DFT results

At the r²SCAN+rVV10 level, the ligand transfer F* + GaCl3 → Cl* + GaFCl2, which hands Cl to a top Al atom (originally bonded to 2 O and 2 F) on fluorinated α-Al2O3(0001), with 10.2 F per nm² (1.37 nm² cell) (remark: not checked against measurements; the starting site has a lower form) shows an energy of the most stable bound state found, relative to the separated reactants of -1.28 eV and a reaction energy from the most strongly bound state found to the separated products of 1.83 eV.
According to PBEsol on HSE06 geometries, a S-on-O substitution next to a La-on-Hf substitution in monoclinic HfO2 (charge 0, spin 1/2, on the O site with 3 Hf at a mean 2.08 Å, about C1 symmetry, nucleus: S with 2 O at 2.32 to 2.55 Å, 3 Hf at 2.45 to 2.74 Å and 1 La at 2.94 Å, part of the defect and with the most spin) (remark: this charge is never the stable one) has an e²Qq/h of ³³S of -27.1 MHz and an integrated spin magnetization in the atom's Voronoi volume of 0.497 electrons.
At the DFT-r2SCAN level, copper substituted on an W site at the coincidence interface of tetragonal WSi2(110) with Si-terminated 3C-polytype SiC(111) (on the most loosely packed W site, 0.71 nm²/solute, 4:9 matched surface cells, rotated 0.2°, SiC strained by -1.7%/-2.5%) (remark: not checked against measurements; an idealized interface, with no sites tried inside the SiC) shows an E_seg relative to a substitutional site in bulk WSi2 (negative if bound) of -1.86 eV.
At the optB88-vdW//rev-vdW-DF2 level, scission of surface-bound Ru(CH2CHCHCH2)(CO)3 into surface-bound Ru(CH2CHCHCH2)(CO)2 and CO on Ru(0001) predosed with O to 10.1 atoms/nm² (lateral cell area: 1.59 nm²) (remark: the same calculation in rev-vdW-DF2 missed its lab check on clean surfaces' barriers; the barrier may be too high, as the path starts above the reactants' lowest state; the saddle has no imaginary mode on a rigid slab) shows a transition-state level on the energy profile, with the gas-phase reactant as zero of -1.14 eV.